DFT results

According to r2SCAN+rVV10, CaHfS3 in Pnma has a net magnetic moment μ of 0.00 μB per atom.
At the PBEsol level, Sr5ZrNb3Te6 in I4/mmm shows a net magnetic moment μ of 0.00 μB per atom.
At the r2SCAN+D3 level, monoclinic Sb3 Zr1 in P2_1/m, #11 shows a net magnetic moment μ of 0.00 μB per atom.
According to PBEsol, BaZr4Re3Bi in P4/nmm has a net magnetic moment μ of 0.00 μB per atom.
According to r2SCAN, tetragonal Ba4 Cu5 Nb1 O14 Sm2 in P4/mbm, #127 (remark: 4f moments left out) has a net magnetic moment μ of 0.00 μB per atom.
According to r2SCAN+rVV10, orthorhombic indium vanadate has a net magnetic moment μ of 0.00 μB per atom.
According to r2SCAN, cubic Li1 S8 Ti4 in F-43m, #216 has a net magnetic moment μ of 0.00 μB per atom.
According to HSE06, CeThO4 in R-3m has a net magnetic moment μ of 0.00 μB per atom.
According to HSE06, rhombohedral B3 Ba3 Ca1 N6 Na1 in R-3m, #166 has a net magnetic moment μ of 0.00 μB per atom.
At the PBEsol level, monoclinic Cu1 K1 O9 Si4 in C2/m, #12 shows a net magnetic moment μ of 0.00 μB per atom.
At the r2SCAN+rVV10 level, orthorhombic Al3 Sb1 Se1 Te2 in Cmc2_1, #36 shows a net magnetic moment μ of 0.00 μB per atom.
At the r2SCAN level, tetragonal Mo3 Re1 Si8 in P4/mmm, #123 shows a net magnetic moment μ of 0.00 μB per atom.